At the LDA level, scandium(III) selenide (R-3m, rhombohedral) shows a conduction-band effective mass of 0.52 m₀.
According to r2SCAN, tungsten dinitride (Fd-3m, cubic) (+4.5% [001] uniaxial strain) (remark: doubtful: the result may have an error that comes from the set-up or the analysis) has a conduction-band effective mass of 0.17 m₀.
At the LDA level, ottemannite tin sesquisulfide (+2.25% shear, axes [010] and [001]) (remark: doubtful) shows a conduction-band effective mass of 0.81 m₀.
According to GFN1-xTB (tight binding), GeSi7 (R3m, rhombohedral) (biaxially strained by -1% in the (0001) plane) has a conduction-band effective mass of 0.33 m₀.
At the PBEsol level, HgZnSnS4 (I-4, tetragonal) shows a conduction-band effective mass of 0.17 m₀.
According to PBEsol, Cd6Se5Te (R3, rhombohedral) (+2% [0001] uniaxial strain) has a conduction-band effective mass of 0.05 m₀.
At the PBEsol level, CdZnS2 (P63mc) (+2% biaxial strain in the (10-10) plane, other dimensions held) shows a conduction-band effective mass of 0.13 m₀.
According to LDA, Ga2TeSe (P3m1, trigonal) (remark: doubtful: the gap is so narrow that the bands may be inverted) has a conduction-band effective mass of 0.08 m₀.
According to r2SCAN+D3(BJ), Sn3S2Se4 (P3m1) (-0.75% uniaxial strain along [1-100]) has a conduction-band effective mass of 0.37 m₀.
At the PBE level, GeSi5N8 (I-4, tetragonal) (biaxially strained by -3% in the (001) plane) (remark: doubtful) shows a conduction-band effective mass of 0.93 m₀.
According to PBE, ScYAl2O6 (P-3m1) (-2% biaxial strain in the (0001) plane) has a conduction-band effective mass of 0.43 m₀.
According to PBEsol, K2SeBr6 (Fm-3m) has a conduction-band effective mass of 0.31 m₀.
At the r2SCAN level, LiNbS3 (R3c) (-1.5% biaxial strain in the (0001) plane) shows a conduction-band effective mass of 0.81 m₀.
According to TASK, MgZn2Se3 (P3m1, trigonal) has a conduction-band effective mass of 0.19 m₀.
According to r2SCAN, YScInN3 (Imm2, orthorhombic) has a conduction-band effective mass of 0.42 m₀.
At the PBE level, cubic perovskite CaHfO3 (Pm-3m) shows a conduction-band effective mass of 0.52 m₀.
According to LDA, Pb5MgS4Se2 (Amm2, orthorhombic) (remark: doubtful) has a conduction-band effective mass of 0.19 m₀.
At the r2SCAN level, NaZnCO3F (P-6m2, hexagonal) (external pressure of 6 GPa) shows a conduction-band effective mass of 0.45 m₀.
According to r2SCAN, K3Sb (Fm-3m) (at 2 GPa) has a conduction-band effective mass of 0.19 m₀.
At the PBE level, HgBe3S4 (Pm) (at 4.5 GPa) (remark: doubtful) shows a conduction-band effective mass of 0.40 m₀.
At the LDA level, CuAsF4 (R-3m, rhombohedral) shows a conduction-band effective mass of 1.06 m₀.
At the r2SCAN+rVV10 level, Th2N2BrCl (P2_1/m, monoclinic) (biaxially strained by -3% in the (001) plane) shows a conduction-band effective mass of 0.60 m₀.
According to PBEsol, AgZn2GaS4 (Pmn2_1, orthorhombic) has a conduction-band effective mass of 0.16 m₀.
According to PBE, PbZnTe2 (P-4m2, tetragonal) has a conduction-band effective mass of 0.24 m₀.
According to PBEsol, GaBO2S (Ima2, orthorhombic) (+1.2% shear, axes [010] and [001]) has a conduction-band effective mass of 0.36 m₀.
At the PBE level, Mo3WS8 (Pmm2, orthorhombic) (biaxially strained by +1.6% in the (010) plane) (remark: doubtful) shows a conduction-band effective mass of 0.65 m₀.
According to PBE+D3(BJ), Hf2ZrS6 (C2/m, monoclinic) (biaxially strained by -3% in the (001) plane) (remark: doubtful) has a conduction-band effective mass of 0.42 m₀.
At the PBEsol level, Mg3Cd2Zn3S8 (Cmm2, orthorhombic) shows a conduction-band effective mass of 0.19 m₀.
At the r2SCAN level, In5GaAl2N8 (Cm, monoclinic) (biaxially strained by -1.2% in the (001) plane) shows a conduction-band effective mass of 0.13 m₀.
At the GLLB-SC level, 2H-tungsten diselenide (P6_3/mmc, hexagonal) (biaxially strained by -0.5% in the (0001) plane) shows a conduction-band effective mass of 0.45 m₀.
At the PBE level, La2YLuO6 (Pm) shows a conduction-band effective mass of 1.42 m₀.
According to PBE+D3(BJ), WMoS4 (P-6m2, hexagonal) has a conduction-band effective mass of 0.55 m₀.